With r²SCAN, we obtain for the (041) surface plane of MgHf3N (space group Cmcm) a surface energy of 1.71 J/m2.
Calculations on Dy2NiSb4 (space group P-4m2) with RPA on RPBE's orbitals, for r2SCAN+rVV10's lowest face yield a surface energy by the RPA of 0.94 J/m².